Ca2(O2)Cl2 (space group C2/m)
functional: r2SCAN+rVV10
overall nucleus-to-nucleus thickness of the 2D sheet: 5.74 Å
bulk layer spacing d: 8.53 Å
closest atomic contact between neighboring layers: 3.63 Å

c-In2O3, Be_In defect, on the 24d position, fractional coordinates 0.28, 0, 0.25
functional: r2SCAN with HSE06 band edges
acceptor ionization energy (-1/0): 1.37 eV
Ec − ε(-1/0): 1.23 eV